DFT results

Mg2Ta2O5 in P-1 was studied in r2SCAN, where its calculated least direct gap equals 0.51 eV.

Within r2SCAN+U, ZnV₅(PO₄)₄ in C2/m is found to have a shear modulus of 77 GPa and a Young's modulus of 198 GPa.

The (001) face of Mn₂TiTcO₆ in Pc was studied in r2SCAN+U (remark: may be polar), where its surface energy equals 1.42 J/m².

Within r2SCAN, Y₂Sc₃Ni₃ in Pbcm is found to have a volume of 20.1 Å³ per atom.

MgNi₃S₄ in R3̄m was studied in r2SCAN, where its shear modulus equals 55 GPa and its Young's modulus equals 141 GPa.

Within r2SCAN, YGa₃Ge in I4/mmm is found to have a net magnetic moment of 0.00 μB per atom.

Within r2SCAN, Li₄InO₂ in P3m1 is found to have a volume of 11.1 Å³ per atom.

rock-salt LaO in Fm-3m was studied in r2SCAN, where its density equals 7.54 g/cm³, its energy above competing phases equals 13 meV/atom, its cohesive energy equals 6.44 eV/atom and its states at Fermi level equals 0.52 per eV per atom.